a 5-atom Pd cluster on Pt(111), lowest flat-lying form by r2SCAN+rVV10 (remark: the program warned about an electronic state) => r$_{min}$(Pd-Pd) within the cluster 2.69 angstrom, shortest distance to a surface Pt atom 2.61 angstrom, cluster net charge from Bader analysis 0.30 e, m$_{s}$ of the cluster (Hirshfeld, net) 0.0 μB, cluster adhesion energy referenced to the unrelaxed gas-phase cluster in its supported shape (positive means bound) 12.04 eV
Pd_3/O-TiN(111) (full O layer on the next N sites), most stable structure that is 3D or stands on the surface by r2SCAN+rVV10 (remark: an idealized termination) => r$_{min}$(Pd-Pd) within the cluster 2.45 angstrom, shortest distance to a surface O atom 2.07 angstrom, cluster net charge from Bader analysis 0.49 e, m$_{s}$ of the cluster (Hirshfeld, net) 0.8 μB, cluster adhesion energy referenced to the unrelaxed gas-phase cluster in its supported shape (positive means bound) 1.93 eV